Computed values

With PET-OMat-S (machine-learned potential), we obtain for spinel cadmium indate (biaxial ε∥ = +2%, (110) plane) an elastic strain energy of 7.150 meV atom⁻¹ and a direction-averaged in-plane stress σip (positive for tension) of 3.943 GPa.